DFT results

reaction in which H₂PO₄⁻ cleaves the B–O bond of the borosilicate glass model fragment B(OH)F-OSi(OH)₃ in an aqueous medium, 3 further explicit waters, etchant at 1 mol/L, associative path by ωB97M-V/SMD//B3LYP-D4 (remark: this method missed its lab check) -> Gibbs energy barrier at 25 °C (largest rise from the reactants or any minimum reached first) 40.6 kJ/mol, log10 of the Eyring rate per bond in s⁻¹ (25 °C, 1 mol/L of etchant) 5.7, log10 of the second-order Eyring rate constant per bond in L mol⁻¹ s⁻¹ (25 °C, dilute limit) 9.9
C dangling bond (backed by three Si, a C adatom over a second-layer C) with added OH near the interface of SiO2 on the polar faces of 4H-SiC, 0.4 Å into the amorphous SiO2 from interface 1, the Si face, (0001), of 4H-SiC against SiO2 by HISS (remark: one site in one model; a lower structure may be missing; the defect moves or rebonds away from this site; its depth differs with its charge; the same calculation in HSE06 missed its lab check) -> transition level above valence band of 4H-SiC (+2/0) 1.10 eV
otherwise clean InN(10-10), reaction OH* + H* → O* + H2(g) (elimination from an adsorbed fragment; the group's H leaves with the other site's H) at two bonded surface atoms (In-OH and N-H), 1.61 nm² cell by transition-state theory on rev-vdW-DF2//r²SCAN+rVV10 (remark: not checked against measurements; a spin crossing wasn't calculated; the surface rearranged as it relaxed) -> log10 of the rate constant of crossing the barrier in s⁻¹ (from the start of the path, 400 °C) -20.8, log10 of the rate constant of crossing the barrier in s⁻¹ (from the start of the path, 550 °C) -14.5, log10 of the rate constant of crossing the barrier in s⁻¹ (from the start of the path, 700 °C) -10.2
the reaction MoH2Cp2* → MoHCp2* + H* on Mo(110) precovered with 11.4 O per nm², 1.75 nm² cell by harmonic transition-state theory on r²SCAN+rVV10//rev-vdW-DF2 (remark: the same calculation in rev-vdW-DF2 missed its lab check on clean surfaces' barriers; an adsorbate's ring lies on the surface, and has nearly left its metal; the layer has a lower arrangement that the search missed; the barrier may be far too high, as the path may not begin at the reactant's lowest pose; the layer rearranges into a higher form than its reference, and a lower one may exist; only an estimate, as no saddle converged; may be too fast, as any rise to the separated fragments isn't counted) -> log10 of the forward rate constant in s⁻¹ (200 °C) 5.2, log10 of the forward rate constant in s⁻¹ (300 °C) 6.6, log10 of the forward rate constant in s⁻¹ (400 °C) 7.6
surface reaction CH₂CH₂I_ads → C₂H₄_ads + I_ads on single-crystal Pt(111) by harmonic transition-state theory on r²SCAN+rVV10//rev-vdW-DF2 (remark: the same calculation in rev-vdW-DF2 missed its lab check on barriers) -> log10 of the forward rate constant in s⁻¹ (200 °C) 12.7, log10 of the forward rate constant in s⁻¹ (300 °C) 12.8, log10 of the forward rate constant in s⁻¹ (400 °C) 12.9, log10 of the backward rate constant in s⁻¹ (300 °C, per site at unit coverages) -1.0
amorphous indium zinc oxide with an atomic In:Zn ratio of 2:1, H atom (of a hydroxyl; nearest O at 0.975 and 2.27 Å; its O has In at 2.21 Å (which has 5 O), In at 2.25 Å (6 O), In at 2.45 Å (6 O)) at interstitial H (charge +1; as a hydroxyl; nearest metals In at 2.6 Å, In at 2.6 Å, In at 2.6 Å, In at 2.7 Å and Zn at 2.8 Å) by LAK on r²SCAN geometries (remark: such values missed their lab check, which had only other elements; a learned potential made the glass; includes a lasting rearrangement of the glass) -> quadrupole coupling C_Q of ²H 0.269 MHz, field-gradient asymmetry η 0.03
Ru(0001) with no preadsorbed species, band of the Ru-C stretch of CH bonded to two C and Ru (mixed with the skeletal bend at CH bonded to two C and Ru; one mode per cell) at the reacting site before the step C5H5* + H* → CpH (earlier: CpH dissociates at a bond to H), 1.0 nm² cell by r²SCAN+rVV10 (remark: not checked against measurements) -> infrared intensity (per cell, field normal to the surface) 0.0 km/mol
gas-phase ion-pair formation e⁻ + CoCp(CO)(py) → Co(CO)(py)⁺ + Cp⁻ + e⁻, py: pyridine by ωB97M-V//ωB97X-D3(BJ) (remark: not checked against measurements; the double hybrid and the other functionals disagree; a ground state's spin is unsure) -> thermochemical threshold energy at 0 K 6.50 eV
substitutional C at the O site with added H near the interface between amorphous Al₂O₃ and bixbyite In₂O₃(001), 2.5 Å into the bixbyite In2O3 from interface 1 by r²SCAN (remark: one site in one model; a metastable level in HSE06; the same calculation in HSE06 missed its lab check) -> transition level above valence band of bixbyite In2O3 (0/-1) 1.62 eV
AlSb (space group F-43m), brittle cleavage parallel to the (110) crystallographic plane, cut between atomic planes 2.18 Å apart, with Al and Sb outermost on both sides by r²SCAN (remark: not checked against measurements) -> relaxed work of separation (both faces together, in the 1×1 cell) 1.304 J/m², rigid work of separation (both faces together, unrelaxed) 2.15 J/m², peak traction (in rigid separation) 13.0 GPa, opening at the peak traction 0.7 Å, rigid work of separation per broken bond 1.81 eV
bare (111)-oriented gold surface, ordered monolayer of the phosphonic acid C6H7O3P (R-PO(OH)2 → RPO3* + H2, R = phenyl), 3.92 molecules per nm², 2 per cell by BEEF-vdW on rev-vdW-DF2 geometries (remark: this kind of calculation missed its lab check; such changes were mostly too negative; without the herringbone reconstruction) -> change in work function on coating 0.10 eV
the reaction SiH2I2* → SiHI2* + H* on Si-terminated NiSi2(111) precovered with 15.6 Ni per nm², 1.15 nm² cell by rev-vdW-DF2 (remark: this method missed its lab check on clean surfaces' barriers; it binds differently on the clean surface) -> energy of the transition state less that on the clean surface, both relative to the gas -2.71 eV
initially bare ZrN(100), after adsorbing 7.2 Br per nm², removal of one surface atom as ZrBr4(g), 0.84 nm² cell by r²SCAN+rVV10 (remark: not checked against measurements; an upper bound) -> removal energy (at the easiest site found, with any ligands taken from the surface) 5.03 eV
nitrogen ingress at the Al/Ni-terminated (110) face of NiAl, the most weakly bound atom of an adsorbed layer of 10.0 N atoms/nm² (7 per cell), with the others left on the surface, from its most stable site up to 2.15 Å deep to that 2.15 to 4.3 Å deep by rev-vdW-DF2 (remark: not checked against measurements; the layer reconstructs the surface, and other reconstructions may be lower) -> overall barrier (without zero-point energy) 0.38 eV, zero-point correction to the barrier -0.02 eV, rate prefactor (300 °C) 7.3e+12 s⁻¹
a shorted capacitor of wurtzite Al0.67Sc0.33N (0001) between Pt(111) electrodes, 8 cation planes thick, ordered alloy with zigzag chains of the rarer cation, fcc Pt strained to fit the film, abrupt single-domain model, with 1 N removed and 1 O added for each outermost cation at its top interface by RPBE on r²SCAN+rVV10 geometries (remark: not checked against measurements; a band edge is near the Fermi level in r2SCAN+rVV10, so carriers may spill into the film; such voltages were far off in lab checks, mostly with the wrong sign) -> built-in voltage (top electron barrier minus bottom, at zero displacement field) -0.99 V
tetragonal P4mm BaTiO₃(001) ferroelectric capacitor with Pt(001) electrodes under short-circuit boundary conditions, 17 cation planes thick, ending in BaO, fcc Pt strained to fit the film, abrupt single-domain model, with Sr in place of all the outermost cations at its top interface, at the top electrode by LDA on r²SCAN+rVV10 geometries (remark: the same calculation in r2SCAN+rVV10 missed its lab check; includes any change in the interface's bonding) -> change in the electron barrier on polarization switching (pointing away from the electrode minus toward it) 0.36 eV